First-principles data

| Crystal | System | Theory | Remark | Effective coordination number of Zr | Largest displacement of Zr from its ideal site [Å] | Largest displacement of O from its ideal site [Å] |
|---|---|---|---|---|---|---|
| (101)-oriented TiO2/ZrO2 superlattice in the rutile structure | 1 and 3 cation planes in turn, stress-free, space group Pc | r2SCAN+rVV10 | not checked against measurements | 6 | 0.10 | 0.16 |